Calculated properties

* BaPb3 [R-3m]: r2SCAN meta-GGA D(E) averaged from about 0.4 eV below to about 0.4 eV above EF 0.483 states/eV per atom
* HfMoO₉W [P4mm, #99]: GGA-PBEsol spin polarization ratio near the Fermi energy -39.16 %, maximum spin magnetic moment on a single atom 0.487 μ_B
* Co₂PtRh [I4̄m2, #119]: GGA-PBEsol elastic stiffness constant C12 199.7 GPa, elastic stiffness constant C13 186.3 GPa, elastic stiffness constant C33 346.3 GPa, elastic stiffness constant C44 158.2 GPa, maximum spin magnetic moment on a single atom 1.807 μ_B, Voigt-Reuss-Hill Poisson ratio ν_VRH 0.301
* BeCrLa₃S₇ [P6₃, #173], neutral vacancy on the S sublattice (site 2 of 3), 24-atom simulation cell: PBEsol+DMFT (remark: not the ground state) largest paramagnetic-state d-shell local moment at long times 3.869 μ_B, instantaneous d-shell moment (maximum over sites) 3.985 μ_B
* LaPtSn [P31m, #157], Al atom occupying a Sn lattice site, 1 in every 9 substituted: r2SCAN meta-GGA D(E) averaged from about 0.4 eV below to about 0.4 eV above EF 0.303 states/eV per atom
* Pb₂S₃SeSn₂ [R3̄m, #166]: r2SCAN meta-GGA calculated highest occupied to lowest unoccupied eigenvalue gap 0.082 eV
* Ga₂Mn₂Si, thin film exposing the (0001) face, thickness: approx. 10 Å, indexing: ordered cell, substitution: Al for outermost Ga: vdW-DF-cx calculated bandgap 0.00 eV
* (101̄0)-oriented MgRh₃Y₂ surface [P3̄m1, #164], 4.0 Å thick film: rev-vdW-DF2 (remark: doubtful) D(E) averaged from about 0.2 eV below to about 0.2 eV above EF 0.564 states/eV per atom
* Fe₂Ni₃Pt₃ [F222, #22], neutral Ni-on-Pt antisite defect (next to 4 Fe, 4 Ni and 4 Pt), 32-atom simulation cell: r2SCAN meta-GGA D(E) averaged from about 0.4 eV below to about 0.4 eV above EF 0.636 states/eV per atom, spin polarization ratio near the Fermi energy -58.44 %, net spin magnetisation per cell 41.67 μ_B, maximum spin magnetic moment on a single atom 3.429 μ_B
* (110)-oriented GaLa₂Rh₂ surface [Cmce, #64], 5.1 Å thick film: r2SCAN meta-GGA surface energy σ 1.06 J/m²
* PdPt₅Te₁₂ [C2/m, #12]: rVV10 D(E) averaged from about 0.4 eV below to about 0.4 eV above EF 0.407 states/eV per atom
* F₆MoSr [P312, #149], Ba atom occupying a Sr lattice site, 1 in every 6 substituted: r2SCAN meta-GGA lattice parameter a 5.457 Å, unit-cell edge length c 5.360 Å, average of the 6 shortest interatomic distances from the doping site 2.600 Å, ΔV_atom/V_atom 2.521 %